DFT results

Q: What does r2SCAN+rVV10 give for N2O on rutile TiO2(110) with a chlorinated surface of 2.6 terminal and 2.6 bridging Cl per nm² (coverage 0.87 per nm², intact)?
A: The length of the shortest adsorbate-to-surface N-Ti bond is 2.38 Å, the largest N-O bond length change upon adsorption is -0.015 Å and the largest change in N-N bond length on adsorption is 0.000 Å.